Computed values

MgInSi (P2_1/m) by r2SCAN => magnetization M 0.00 μ_B/atom
GeTcO4 (P2/c) by r2SCAN => volume per atom 10.0 Å^3/atom
calcite-type AlBO3 (R-3c) by derived from r2SCAN and from diffusion Monte Carlo on cohesion (with LDA's fixed nodes) => DMC cohesive energy density 0.835 eV/Å³
Nb3N5 (Cmcm) by r2SCANh => magnetization M 0.00 μ_B/atom
MnTaTe2 (P3m1) by r2SCAN+rVV10 => heat of formation -0.25 eV per atom
ordered Mg0.5Zn0.5S (Pna2_1) by DD-RSH-CAM with spin-orbit coupling => offset of the lowest direct gap above the band gap calculated with DD-RSH-CAM 0.00 eV
antiperovskite Sc3TlC by r2SCAN => magnetization M 0.00 μ_B/atom
MgTiO2 (C2) by r2SCAN+U => volume per atom 10.1 Å^3/atom